{"formula": "the gas-phase dissociative ionization e⁻ + AlH2(NEtMe2) → AlH(NEtMe2) + H⁺ + 2 e⁻", "xc": "CCSD(T)//ωB97X-D3(BJ)", "remark": "not checked against measurements", "thermochemical threshold energy at 0 K [eV]": 16.10}
{"formula": "gas-phase electron–SiHClI collision process yielding the SiClI⁺ fragment ion, a neutral H atom and 2 free electrons", "xc": "r²SCAN-D4//ωB97X-D3(BJ)", "remark": "not checked against measurements", "thermochemical threshold energy at 0 K [eV]": 11.09}
{"formula": "the gas-phase dissociative electron attachment e⁻ + IrF2 → IrF⁻ + F", "xc": "r²SCAN-D4//ωB97X-D3(BJ)", "remark": "not checked against measurements", "thermochemical threshold energy at 0 K [eV]": 2.99}
{"formula": "gas-phase dissociative ionization e⁻ + Cu(nacnac)(CO) → Cu(CO)⁺ + nacnac + 2 e⁻", "case": "nacnac: N,N'-dimethyl-2,4-pentanediiminato", "xc": "PBE0-D3(BJ)//ωB97X-D3(BJ)", "remark": "not checked against measurements", "thermochemical threshold energy at 0 K [eV]": 11.05}